- ordered Bi2Se0.5S2.5 (201) [C2/m, No. 12]: DFT-r2SCAN (remark: on (201), next to Bi and S) barrier to splitting gaseous H2 in r2SCAN 0.72 eV, barrier to splitting adsorbed H2 in r2SCAN 0.79 eV, transition-state energy for splitting H2 in r2SCAN 0.72 eV, energy of H2's fragments side by side in r2SCAN -0.02 eV
- LaGeBi [Cmcm], (111) surface: DFT-r2SCAN (remark: on (111), next to Ge and La) barrier to splitting gaseous H2 in r2SCAN 0.57 eV, barrier to splitting adsorbed H2 in r2SCAN 0.68 eV, transition-state energy for splitting H2 in r2SCAN 0.57 eV, energy of H2's fragments side by side in r2SCAN 0.21 eV
- Nb11Al4 (10-1) [P2/m, No. 10]: DFT-r2SCAN (remark: on the Nb3Al side of (10−1), with the saddle 0.45 eV below the gas) barrier to splitting gaseous H2 in r2SCAN 0 eV
- Hf3Zr2N4 (101) [C2/m, No. 12]: DFT-r2SCAN (remark: on (101), next to Zr) barrier to splitting gaseous H2 in r2SCAN 0.02 eV, barrier to splitting adsorbed H2 in r2SCAN 0.20 eV, transition-state energy for splitting H2 in r2SCAN 0.02 eV, energy of H2's fragments side by side in r2SCAN -1.47 eV
- copper magnesium tin sulfide (Cu2MgSnS4) [I-42m, No. 121], (001) slab: DFT-r2SCAN (remark: on (001), next to Cu and S) barrier to splitting gaseous H2 in r2SCAN 1.598 eV, energy of H2's fragments side by side in r2SCAN 1.57 eV
- anti-Th3P4-type La4Bi3 (100): DFT-r2SCAN (remark: on the Bi side of (100), with the saddle 0.14 eV below the gas) barrier to splitting gaseous H2 in r2SCAN 0 eV
- kesterite copper magnesium tin selenide (110): DFT-r2SCAN (remark: on (110), nearest to Se and Sn) barrier to splitting gaseous H2 in r2SCAN 0.776 eV
- Ta3W2 (110) [I4/mmm, No. 139]: the study of a molecule's splitting in DFT (r2SCAN, on a path from the gas that only a learned potential relaxed) (remark: on (110)) barrier to splitting gaseous H2 in r2SCAN 0 eV
- Pr5Eu (010) [Cmmm, No. 65]: DFT-r2SCAN (remark: on the Pr side of (010), with the saddle 0.26 eV below the gas) barrier to splitting gaseous H2 in r2SCAN 0 eV
- TaNb2W2 (010) [Cmcm, No. 63]: the study of a molecule's splitting in DFT (r2SCAN, on a path from the gas that only a learned potential relaxed) (remark: on the Nb side of (010)) barrier to splitting gaseous H2 in r2SCAN 0 eV
- MnNi5 [Cmmm], (131) surface: DFT-r2SCAN (remark: on (131), with the saddle 0.29 eV below the gas) barrier to splitting gaseous H2 in r2SCAN 0 eV
- FeWN2 (0001) [P6_3/mmc, No. 194]: DFT-r2SCAN (remark: on (0001), with the saddle 0.53 eV below the gas) barrier to splitting gaseous H2 in r2SCAN 0 eV
- Ga2SnTe (110) [I-42d, No. 122]: DFT-r2SCAN (remark: on (110), next to Ga and Sn) barrier to splitting gaseous H2 in r2SCAN 0.763 eV, energy of H2's fragments side by side in r2SCAN -0.38 eV, transition-state energy for splitting H2 in r2SCAN 0.76 eV
- Mg4Ag5In (105) [P4/mmm, No. 123]: DFT-r2SCAN (remark: on (105), nearest to Mg) barrier to splitting gaseous H2 in r2SCAN 0.83 eV, transition-state energy for splitting H2 in r2SCAN 0.83 eV
- Ti3RhC2 (0001) [P6_3/mmc, No. 194]: DFT-r2SCAN (remark: on the Rh side of (0001), nearest to Rh) barrier to splitting gaseous H2 in r2SCAN 0.103 eV
- Mg6AgGa3 (010) [P2_1/m, No. 11]: DFT-r2SCAN (remark: on (010), nearest to Ga and Mg) barrier to splitting gaseous H2 in r2SCAN 0.766 eV, transition-state energy for splitting H2 in r2SCAN 0.77 eV
- La3CuO (010) [Cmcm, No. 63]: the study of a molecule's splitting in DFT (r2SCAN, on a path from the gas that only a learned potential relaxed) (remark: on (010)) barrier to splitting gaseous H2 in r2SCAN 0 eV
- eta-carbide-type Ti3Cu3O (111): DFT-r2SCAN (remark: on the Ti side of (111), with the saddle 0.29 eV below the gas) barrier to splitting gaseous H2 in r2SCAN 0 eV
- Sc3CdC2 (0001) [P6_3/mmc, No. 194]: DFT-r2SCAN (remark: on the Sc side of (0001), nearest to Sc) barrier to splitting gaseous H2 in r2SCAN 0.183 eV, transition-state energy for splitting H2 in r2SCAN 0.18 eV
- stannite Cu2HgSnTe4 (001): DFT-r2SCAN (remark: on (001), next to Cu and Te) barrier to splitting gaseous H2 in r2SCAN 1.697 eV, energy of H2's fragments side by side in r2SCAN 1.61 eV, transition-state energy for splitting H2 in r2SCAN 1.70 eV
- Zr5Sn3O (11-22) [P6_3/mcm, No. 193]: the study of a molecule's splitting in DFT (r2SCAN, on a path from the gas that only a learned potential relaxed) (remark: on (11−22)) barrier to splitting gaseous H2 in r2SCAN 0 eV
- NaZnAs (001) [P4/nmm, No. 129]: DFT-r2SCAN (remark: on (001), next to As) barrier to splitting gaseous H2 in r2SCAN 3.002 eV, energy of H2's fragments side by side in r2SCAN 1.78 eV, transition-state energy for splitting H2 in r2SCAN 3.00 eV
- CdAlSbTe [R3m], (11-20) surface: DFT-r2SCAN (remark: on (11−20), next to Al and Sb) barrier to splitting gaseous H2 in r2SCAN 0.991 eV, energy of H2's fragments side by side in r2SCAN 0.23 eV, transition-state energy for splitting H2 in r2SCAN 0.99 eV
- stannite-type CZGS (110): DFT-r2SCAN (remark: on (110), next to S and Zn) barrier to splitting gaseous H2 in r2SCAN 0.693 eV, barrier to splitting adsorbed H2 in r2SCAN 0.79 eV, transition-state energy for splitting H2 in r2SCAN 0.69 eV
- 6H-BaTcO3 (10-11) [P6_3/mmc, No. 194]: DFT-r2SCAN (remark: on (10−11), next to Ba and Tc) barrier to splitting gaseous H2 in r2SCAN 0.164 eV
- Cr2Rh2N (0001) [R-3m, No. 166]: DFT-r2SCAN (remark: on (0001), with the saddle 0.12 eV below the gas) barrier to splitting gaseous H2 in r2SCAN 0 eV
- chalcopyrite BeSiAs2 [I-42d], (102) surface: DFT-r2SCAN (remark: on (102), nearest to As and Si) barrier to splitting gaseous H2 in r2SCAN 0.2 eV, barrier to splitting adsorbed H2 in r2SCAN 0.27 eV, transition-state energy for splitting H2 in r2SCAN 0.20 eV
- Y2C electride [R-3m], (0001) surface: DFT-r2SCAN (remark: on (0001), nearest to Y) barrier to splitting gaseous H2 in r2SCAN 0.072 eV, transition-state energy for splitting H2 in r2SCAN 0.07 eV
- YMgAl (10-10) [P-62m, No. 189]: DFT-r2SCAN (remark: on the YMgAl side of (10−10), with the saddle 0.28 eV below the gas) barrier to splitting gaseous H2 in r2SCAN 0 eV
- ScZr3 (20-21) [P6_3/mmc, No. 194]: the study of a molecule's splitting in DFT (r2SCAN, on a path from the gas that only a learned potential relaxed) (remark: on (20−21)) barrier to splitting gaseous H2 in r2SCAN 0 eV
- Mn4N3 (110) [P4/mmm, No. 123]: DFT-r2SCAN (remark: on (110), next to Mn) barrier to splitting gaseous H2 in r2SCAN 0.506 eV, transition-state energy for splitting H2 in r2SCAN 0.51 eV, energy of H2's fragments side by side in r2SCAN -0.10 eV
- Ga2GeTe (110) [I-42d, No. 122]: DFT-r2SCAN (remark: on (110), nearest to Ga and Ge) barrier to splitting gaseous H2 in r2SCAN 0.808 eV, transition-state energy for splitting H2 in r2SCAN 0.81 eV